DFT results

[r²SCAN] RhAsP (P2₁/c, #14): maximum phonon frequency = 457 cm⁻¹, arithmetic mean of the phonon frequencies = 253 cm⁻¹, Debye characteristic temperature from the first moment of the phonon spectrum = 486 K, largest gap in the vibrational density of states (VDOS) = 16 cm⁻¹, zero-point energy (ZPE) = 47.1 meV atom⁻¹, constant-volume specific heat capacity at 298 K = 0.313 J/(g K)